With HSE06-D3//r²SCAN+rVV10, we obtain for Mo(CO)6/β-Ga2O3(010) (clean surface) (coverage 0.73 per nm², intact) (remark: not checked against measurements; the surface is metastable, as it has a lower form) an adsorption energy (negative if bound) of -1.67 eV.

With HSE06-D3//r²SCAN+rVV10, we obtain for SiH4 on clean InAs(110) (coverage 0.64 per nm², intact) (remark: the same calculation in r2SCAN+rVV10 missed its lab check) an adsorption energy (negative if bound) of -0.44 eV.

With optB88-vdW//rev-vdW-DF2, we obtain for Al(acac)(CH3)2 adsorbed on Mo(321) (acac: acetylacetonate) (remark: the same calculation in rev-vdW-DF2 missed its lab check; some starts fell apart, so it may be short-lived) an adsorption energy E_ads (negative = bound) of -3.46 eV and a formation energy relative to Al(s), CH4(g), H2O(g) and H2(g) of 0.84 eV.

With ωB97M-V//r²SCAN+rVV10, we obtain for H2S on fluorinated α-Al2O3(1-102), terminal F density 8.2 nm⁻², bridging F density 8.2 nm⁻² (coverage 0.82 per nm², intact) (remark: not checked against measurements; the surface is metastable, as it has a lower form; a bond of the surface opens) an adsorption energy (negative if bound) of -0.42 eV.